First-principles data

compound; symmetry; system; theory; remark; result
rhombohedral Ni₃Tl₂SeS; #160; on the lattice of Pd3Tl2SeS; BLYP; -; DOS near EF (about ±0.2 eV) 0.929 states/eV per atom
orthorhombic Na₂InGaSe₄; #38; -; LMBJ; -; conduction-band effective mass 0.32 m0
triclinic YGaI₂Cl₂; #2; +1% biaxial strain in the (001) plane; HSE06; doubtful; conduction-band effective mass 1.28 m0
Na2YBiTe4; P2/m; -; r2SCAN-L; -; theoretical band gap 1.7 eV
monoclinic Pt₂NiAgCo₈; #10; -; r2SCAN; -; net magnetic moment μ 1.4 μB/atom
trigonal Ti₆In₂O; #164; started as P-3m1; PBEsol; -; E_f -0.8 eV atom⁻¹
tetragonal FePt₉Cu₂; #123; -; PBEsol; -; "lattice constant a 3.845 Å; cell length c 11.53 Å; theoretical density 18.89 g cm⁻³; average nearest-neighbour interatomic distance 2.711 Å"
TiNb3S4Se4; P3m1; at 3 GPa; r2SCAN+D3(BJ)-ATM; -; mean atomic volume 20 Å^3/atom
orthorhombic AgS₂TaO₇; #63; -0.8% biaxial strain in the (100) plane; r2SCAN+D3(BJ); doubtful; conduction-band effective mass 2.07 m0
wolframite indium tantalate; #13; -; PBEsol; -; conduction-band effective mass 1.02 m0
LuGaB2O6; R-3; -1.5% biaxial strain in the (0001) plane; r2SCAN; -; conduction-band effective mass 0.59 m0
trigonal Ti₃Ta₃C₄; #156; -; r2SCAN; -; theoretical band gap 0.0 eV
orthorhombic MgV₂O₄; #63; -; HSE06; "not the ground state; doubtful"; theoretical band gap 2.0 eV
rhombohedral NaUO₄; #166; -; HSE06; -; theoretical band gap 0.0 eV
tetragonal B₂SbAs; #115; -; rMGGAC; -; conduction-band effective mass 0.34 m0
Mn6NiBi2; P-62m; -; r2SCAN; -; "lattice constant a 7.509 Å; cell length c 3.446 Å; theoretical density 7.956 g cm⁻³; average nearest-neighbour interatomic distance 2.600 Å"